r2SCAN+U predicts that Li4Co5O10 (space group C2/m) has a formation enthalpy of -1.57 eV/atom.

DFT-r2SCAN predicts that rhombohedral Sr2BN2H (space group R-3m, rhombohedral) has a calculated density of 3.20 g/cc, a decomposition energy (negative if stable) of 77 meV atom⁻¹ and an atomization energy per atom of 4.69 eV/atom.

a learned potential gives Sr2Si5 (space group Amm2) an energy difference E(lowest other structure found) − E(crystal) with both relaxed by an ML potential instead of DFT of -61 meV atom⁻¹.

DFT-r2SCAN gives tetragonal MnAuTe2 (space group I-42d, tetragonal) a highest magnetic moment on any atom of 4.19 μ_B, a saturation magnetic polarisation J_s of 0.39 T, a modulus of the electron spin polarization P(E_F) of 100 % and a ferromagnetic stabilization energy relative to the lowest competing magnetic order of 83 meV per magnetic atom.

r2SCAN+rVV10 gives monoclinic Cs2O (space group P21/c, monoclinic) a total magnetic moment per atom of 0.00 μ_B/atom.

r2SCAN+rVV10 gives monoclinic Bi2CuO4Br (space group C2/m, monoclinic) a total magnetic moment per atom of 0.00 μ_B/atom.

DFT-PBE predicts that rhombohedral Sc2Mo4Al3B6 (space group R-3m, rhombohedral) has a total magnetic moment per atom of 0.00 μ_B/atom.

DFT-r2SCAN predicts that orthorhombic AcPt2Tl (space group Pmma, orthorhombic) has a calculated density of 14.15 g/cc, an atomization energy per atom of 5.08 eV/atom and a density of states at the Fermi level of 0.383 per eV per atom.

DFT-HSE06 gives Ta4O7Cl5 (space group Pmmm) a calculated E_g (direct) of 1.80 eV.

DFT-r2SCAN predicts that Ba2NbRhSe6 (space group P-3m1) has a formation enthalpy of -1.40 eV/atom.

r2SCAN+rVV10 predicts that tetragonal Rb2MgSiSe4 (space group I-42m, tetragonal) has a calculated density of 4.00 g/cc and an atomization energy per atom of 3.60 eV/atom.

DFT-r2SCAN gives orthorhombic La3Au4Sn4 (space group Immm, orthorhombic) an atomic volume of 25.1 Å³ per atom.

r2SCAN+U, at 300 K with vibrations gives rhombohedral MgNiO2 (space group R-3m, rhombohedral) a r2SCAN+U volume at 300 K including vibrational effects of 9.35 Å³ per atom.

r2SCAN+rVV10 gives tetragonal Cr2TcO6 (space group P42/mnm, tetragonal) a calculated bandgap of 0.00 eV.

DFT-PBE predicts that CsNaFe2O4 (space group Pma2) has a highest magnetic moment on any atom of 3.19 μ_B, a saturation magnetic polarisation J_s of 0.00 T and a ferromagnetic stabilization energy relative to the lowest competing magnetic order of -654 meV per magnetic atom.

the Bethe-Salpeter equation (on r2SCAN's bands) gives monoclinic Hg3Re2O8S2 (space group C2/c, monoclinic) a BSE binding energy of the lowest singlet exciton of 1.456 eV, an energy offset ΔE of the lowest optically bright exciton from the lowest singlet state of 538 meV, an energy difference ΔE between the first non-dark singlet state and the lowest singlet state of 0.000 meV, a total oscillator strength of the lowest bright exciton of 0.14 per nm³, an oscillator strength of the first bright exciton along its strongest polarization direction of 0.4 per nm³ and an exciton singlet–triplet splitting of 442.2 meV.